Computed values

| Formula | Case | Theory | Remark | Result |
|---|---|---|---|---|
| In vacancy close to the In₀.₅Ga₀.₅As(110)/Al₂O₃ interface | 2.6 Å into the In0.5Ga0.5As from interface 2, the lower (110) face of In0.5Ga0.5As against Al2O3, at a site bonded to 4 As, Fermi level at the VBM of In0.5Ga0.5As, against tetragonal In | HSE06 hybrid DFT | one site in one model; includes a wider rearrangement of the stack; the carrier is trapped on other atoms nearby; the defect moves or rebonds away from this site; not converged with the cell's size; an unsure charge correction; a hybrid's energy for a metal is a doubtful reference; not checked against measurements | formation energy of the defect with charge q = -2 2.20 eV |
| AlCpI adsorbed on Al/Cu-terminated θ-CuAl2(101) | - | optB88-vdW//rev-vdW-DF2 | the same calculation in rev-vdW-DF2 missed its lab check; some starts fell apart, so it may be short-lived | formation energy relative to Al(s), CH₄(g), HI(g) and H₂(g) 3.49 eV |
| Cu(CF3C(O)CC(CF3)O) adsorbed on Al/Cu-terminated η2-CuAl(001) (axes b < c < a) | - | optB88-vdW//rev-vdW-DF2 | the same calculation in rev-vdW-DF2 missed its lab check | ΔE_f (vs. Cu(s), H₂O(g), CH₄(g), HF(g), H₂(g)) 7.79 eV |
| SiHI₂ adsorbed on the Ni/Si-terminated (111) surface of NiSi precovered with 1.9 dmap per nm² | 1.54 nm² cell, dmap: 1-dimethylamino-2-propoxide | rev-vdW-DF2 | this method missed its lab check on clean surfaces; the layer has a lower arrangement that the search missed | formation energy w.r.t. HI(g) + SiH₄(g) + H₂(g) -2.75 eV |